Calculated properties

According to r²SCAN+rVV10, Ge2Ta2O7 (Cmc21, #36) has a volumetric mass density of 7.20 g/cc, a decomposition energy (negative if stable) of 168 meV per atom and a cohesion energy of 6.41 eV atom⁻¹.

According to r2SCAN, Rb6K12Tm6RhV11O48 (P31m, #157) has a volumetric mass density of 4.15 g/cc and a decomposition energy (negative if stable) of 16 meV per atom.